At the HSE06 level, N on Si's site with added H near the interface of SiO2 on Si(001) (model 3) (0.8 Å into the amorphous SiO2 from interface 1) (remark: one site in one model; includes a wider rearrangement of the stack; its rebonding leaves an atom further out short of a bond; not checked against measurements) shows a binding energy of H relative to a free H atom (positive if bound), charge state 0 before and after binding of 3.18 eV, a binding energy of H relative to a free H atom (positive if bound), charge state -1 before and after binding of 2.73 eV, a BE relative to gas-phase atomic H (EF − EV = 0 in Si, positive = favorable binding) of 2.78 eV, a hydrogen binding energy referenced to the free atom for a Fermi level in the middle of the silicon band gap (positive when bound) of 3.18 eV and a H binding energy with respect to the isolated atom, Fermi energy at the conduction-band edge of Si (positive if binding is favourable) of 2.95 eV.
According to r²SCAN, O on N's site with added H near the interface of Si3N4 on the polar faces of GaN (3.9 Å into the GaN from interface 1, the Ga face, (0001), of GaN against Si3N4) (remark: one site in one model; not checked against measurements) has an Eb vs. free H atom (EF = EV of GaN, positive when bound) of 2.30 eV, a binding energy relative to an isolated H atom with the Fermi level at midgap of GaN (positive = bound) of 1.11 eV and an Eb vs. free H atom (EF = Ec of GaN, > 0 if bound) of 1.61 eV.